Computed values

Compound & Case & Method & Largest Cl-Sn-Ge angle [degrees] \\
\hline
gaseous Sn(GeH3)Cl3⁻ & doublet, anion of: trichloro(germyl)tin & ωB97X-D3(BJ) & 99 \\